tetragonal (P42/nmc) ZrO2 with Nd on 12.5% of the cation sites and compensating vacancies on 3.12% of the O sites, stress-free, one quasi-random Zr28Nd4O62 cell
functional: r²SCAN
remark: not checked against measurements
shortest pseudocubic lattice parameter: 5.158 Å
b_pc (a_pc ≤ b_pc ≤ c_pc): 5.161 Å
length of the longest pseudocubic cell edge: 5.210 Å

ZrO2, tetragonal, S.G. P42/nmc, clamped to the polar phase's (011) plane at +1% biaxial strain, in its own lowest orientation
functional: r²SCAN
remark: not checked against measurements
shortest pseudocubic lattice parameter: 5.092 Å
b_pc (a_pc ≤ b_pc ≤ c_pc): 5.092 Å
length of the longest pseudocubic cell edge: 5.339 Å

P21/c monoclinic phase of Hf0.5Zr0.5O2 with Co dopants at 9.38% of cation sites and charge-neutralizing O vacancies at 4.69% of sites, stress-free, one quasi-random Zr15Hf14Co3O61 cell
functional: r²SCAN
remark: not checked against measurements
shortest pseudocubic lattice parameter: 5.142 Å
b_pc (a_pc ≤ b_pc ≤ c_pc): 5.152 Å
length of the longest pseudocubic cell edge: 5.306 Å

Hf0.5Zr0.5O2:Sc (Pca2₁, 6.25% cation-site substitution, 1.56% of O sites vacant for charge balance), clamped to the polar phase's (001) plane at -2% biaxial strain, in its own lowest orientation, one quasi-random Hf15Zr15Sc2O63 cell
functional: r2SCAN+rVV10
remark: not checked against measurements
shortest pseudocubic lattice parameter: 4.939 Å
b_pc (a_pc ≤ b_pc ≤ c_pc): 5.136 Å
length of the longest pseudocubic cell edge: 5.265 Å

monoclinic HfO2 (P21/c) with uncompensated O vacancies on 1.56% of O sites, clamped to the polar phase's (001) plane at +2% biaxial strain, in its own lowest orientation, Hf32O63 cell
functional: LDA
remark: not checked against measurements
shortest pseudocubic lattice parameter: 5.070 Å
b_pc (a_pc ≤ b_pc ≤ c_pc): 5.076 Å
length of the longest pseudocubic cell edge: 5.285 Å

tetragonal (P42/nmc) ZrO2 with Y on 3.12% of the cation sites, Sc on 3.12% of the cation sites and compensating vacancies on 1.56% of the O sites, stress-free, one quasi-random Zr30YScO63 cell
functional: r2SCAN+rVV10
remark: not checked against measurements
shortest pseudocubic lattice parameter: 5.088 Å
b_pc (a_pc ≤ b_pc ≤ c_pc): 5.089 Å
length of the longest pseudocubic cell edge: 5.184 Å

non-polar orthorhombic (Pbcn) Hf0.5Zr0.5O2 with Ce on 3.12% of the cation sites, stress-free, one quasi-random Zr16Hf15CeO64 cell
functional: r²SCAN
shortest pseudocubic lattice parameter: 4.968 Å
b_pc (a_pc ≤ b_pc ≤ c_pc): 5.235 Å
length of the longest pseudocubic cell edge: 5.730 Å

monoclinic (P21/c) ZrO2 with Gd on 6.25% of the cation sites and compensating vacancies on 1.56% of the O sites, stress-free, one quasi-random Zr30Gd2O63 cell
functional: HSE
remark: not checked against measurements
shortest pseudocubic lattice parameter: 5.187 Å
b_pc (a_pc ≤ b_pc ≤ c_pc): 5.209 Å
length of the longest pseudocubic cell edge: 5.350 Å